hexagonal aluminum nitride (AlN) (P6_3mc, no. 186), hexagonal wurtzite, shear plane (10-10), shear direction [-12-10], cell otherwise free to deform
functional: DFT-r2SCAN
strain energy (at 1.4% shear strain): 0.9 meV/atom
strain energy (at 3.5% shear strain): 5.4 meV/atom
strain energy (at 7% shear strain): 21.2 meV/atom
strain energy (at 10.5% shear strain): 46.6 meV/atom
strain energy (at 14% shear strain): 80.1 meV/atom
strain energy (at 17.5% shear strain): 120.0 meV/atom

N,N'-diisopropylformamidine adsorbed on bare Cu(111), not dissociated, surface concentration 0.67E14 cm-2
functional: vdW-DF2
remark: the same calculation in r2SCAN+rVV10 missed its lab check
adsorption energy (negative if bound): -0.92 eV

gaseous HBr, name: hydrogen bromide
functional: ωB97M-V//ωB97X-D3(BJ)
remark: not checked against measurements; spin-contaminated; the ion is at best metastable
anion vertical detachment energy (the anion is in loosely held pieces): 2.42 eV

Mo(110) with 0.9×10¹⁴ F/cm² on its terrace, etch step *MoF + *F → MoF2(g) (the Mo is an adatom, and takes F from the terrace), simulation cell with a 1.12 nm² cross-section parallel to the surface
functional: r2SCAN+rVV10
Bader charge of the reacting F atom at the transition state: -0.75 e

B-substituted wurtzite GaN (4.17% cation-site substitution), (0001)-oriented film at -1% biaxial strain, single Ga46B2N48 special quasirandom structure
functional: DFT-r2SCAN
remark: not checked against measurements
longitudinal sound speed along c at open circuit: 8.37 km/s

gaseous AlH(AsH3), name: (arsine)hydridoaluminium
functional: binary-encounter-Bethe (BEB) theory on Hartree-Fock orbitals with an ωB97M-V threshold
remark: not checked against measurements
total electron-impact ionization cross section at 8 eV: 0.275 Å²
total electron-impact ionization cross section at 10 eV: 1.31 Å²
total electron-impact ionization cross section at 12 eV: 2.42 Å²
total electron-impact ionization cross section at 15 eV: 3.98 Å²
total electron-impact ionization cross section at 20 eV: 6.53 Å²
total electron-impact ionization cross section at 30 eV: 9.10 Å²

aqueous cleavage of the Ga-O bond of Ga(OH)2(H2O)-OSn(OH)3 (a cluster model of an oxide of In, Ga, Zn or Sn, such as IGZO or ITO) by H2O2 (keeping its O-O bond), with 3 extra explicit water molecules and 1 M etchant, route where the new group first attaches to the metal
functional: r2SCAN-D4/SMD//B3LYP-D4
remark: this method missed its lab check; includes the metal's uptake of water; the metal may hold too few waters; forms with a further bridge, which can be much lower, were left out
Gibbs energy of the reactant complex relative to the separated reactants (25 °C): -66.3 kJ/mol
Gibbs energy of the first transition state relative to the separated reactants (Ga-O forms and H transfer, 25 °C): -31.5 kJ/mol
Gibbs energy of the intermediate relative to the separated reactants (with the bond whole and a new group other than water on the metal, 25 °C): -73.9 kJ/mol
Gibbs energy of the second transition state relative to the separated reactants (Ga-O breaks, 25 °C): -14.2 kJ/mol
Gibbs energy of the product complex relative to the separated reactants (25 °C): -40.6 kJ/mol

orthorhombic Rh2Si(101) (Pnma, no. 62), outer planes as cut: Si/Si/Rh/Rh at depths of 0.0/1.0/1.3/1.5 Å, axes: 5.5 × 3.9 × 7.4 Å
functional: rev-vdW-DF2
remark: not checked against measurements
surface energy (at mid-range chemical potentials): 2.31 J/m²
surface energy (Si-poor limit): 2.52 J/m²
surface energy (Si-rich limit): 2.10 J/m²